Crystal, System, Theory, Remark, Result
Fe_2 on single-layer MoTe2, non-reacted adsorption configuration, HSE06+D3(BJ)//r2SCAN+rVV10, the same calculation in r2SCAN+rVV10 missed its lab check; an atom lies within the surface; rests on an intact structure that is metastable against reacting with the surface; the program warned about an electronic state, flat-lying to heaped or upright conversion energy -0.97 eV
amorphous indium gallium zinc oxide with an atomic ratio of In:Ga:Zn = 1:2:1, "In atom (bonded to 6 O at 2.09 to 2.22 Å), melt-quench model no. 5, without defects", LAK on r2SCAN geometries, "such values missed their lab check, which had only other elements; a learned potential made the glass", quadrupole coupling constant C_Q of ¹¹⁵In -124 MHz